Task: estimate the harmonic transition-state theory on optB88-vdW//rev-vdW-DF2 result for the decomposition of chemisorbed or physisorbed CH3CH to surface-bound CH3C and H on Al/Ir-terminated IrAl(110) (remark: the same calculation in rev-vdW-DF2 missed its lab check on barriers).
Answer: log₁₀ of the forward rate constant kf (s⁻¹) at 200 °C 8.0, log₁₀ of the forward rate constant kf (s⁻¹) at 300 °C 8.9, log₁₀ of the forward rate constant kf (s⁻¹) at 400 °C 9.6 and log10(k_rev/s⁻¹) at 300 °C, per site at unit coverages 2.7